formula, symmetry, case, functional, remark, result
tetragonal hafnium(IV) silicate, #141, "pair made of a Si antisite on the Hf site and Ti substituting for Hf (Si(Hf)–Ti(Hf)), charge +1, spin 1/2, about C1 symmetry, nucleus: Ti with 7 O at 1.88 to 2.17 Å, part of the defect, 5.41 Å from the atom with the most spin", r²SCAN on HSE06 geometries, transition-metal guests' couplings missed their lab check; in a test radical the isotropic part was over 25% off the all-electron value, ⁴⁷Ti Fermi contact term a_iso 0.05 MHz; A_dip(⁴⁷Ti) (A∥ = A_iso + 2A_dip) -0.03 MHz
rutile titanium(IV) oxide, #136, "Zn substituting for Ti (Zn(Ti)), charge -1, spin 1/2, about Cs symmetry, nucleus: Ti with 6 O at 1.92 to 2.03 Å, 4.52 Å from the atom with the most spin, mean of 2 alike", HSE06, this charge is never the stable one, ⁴⁷Ti Fermi contact term a_iso -0.31 MHz; A_dip(⁴⁷Ti) (A∥ = A_iso + 2A_dip) -0.16 MHz; e²qQ/h of ⁴⁷Ti -18.7 MHz; electric field gradient asymmetry parameter 0.31; net spin within the atom's Voronoi cell 0.000 electrons
tetragonal strontium titanium trioxide, -, "Au substituting for Ti (Au(Ti)), charge -2, spin 1/2, about C1 symmetry, nucleus: Ti with 6 O at 1.84 to 2.07 Å, 3.87 Å from the atom with the most spin", r²SCAN on HSE06 geometries, hardly checked against measurements for such a metal; this charge is never the stable one; some of the distortion may be the host's own; in a test radical the isotropic part was over 25% off the all-electron value, ⁴⁷Ti Fermi contact term a_iso -7.45 MHz; A_dip(⁴⁷Ti) (A∥ = A_iso + 2A_dip) -1.36 MHz
baddeleyite-type hafnium(IV) oxide, -, "pair made of Ti substituting for Hf and interstitial Li (Ti(Hf)–Li(i)), charge 0, spin 1/2, about C1 symmetry, nucleus: Ti with 7 O at 2.02 to 2.41 Å and 1 Li at 2.31 Å, part of the defect and with the most spin", HSE06, "transition-metal guests' couplings missed their lab check; much of the isotropic part may be the PAW potential's error; the orbital term is left out, and may be large", ⁴⁷Ti Fermi contact term a_iso 42.3 MHz
monoclinic zirconium(IV) oxide, #14, "pair made of Ti substituting for Zr and an O interstitial (Ti(Zr)–O(i)), charge +1, spin 1/2, about C1 symmetry, nucleus: Ti with 7 O at 1.87 to 2.35 Å, part of the defect, 2.98 Å from the atom with the most spin", r²SCAN on HSE06 geometries, transition-metal guests' couplings missed their lab check; in a test radical the isotropic part was over 25% off the all-electron value, ⁴⁷Ti Fermi contact term a_iso 1.20 MHz; A_dip(⁴⁷Ti) (A∥ = A_iso + 2A_dip) 0.09 MHz
ordered Hf0.5Zr0.5O2, #7, "pair made of Al substituting for Hf and Ti substituting for Hf (Al(Hf)–Ti(Hf)), polar orthorhombic phase, Hf and Zr in alternate (001) planes, charge -2, spin 1/2, about C1 symmetry, nucleus: Ti with 6 O at 1.98 to 2.19 Å, part of the defect and with the most spin", DD-PBE0 on HSE06 geometries, "transition-metal guests' couplings missed their lab check; much of the isotropic part may be the PAW potential's error; the orbital term is left out, and may be large", ⁴⁷Ti Fermi contact term a_iso 40.7 MHz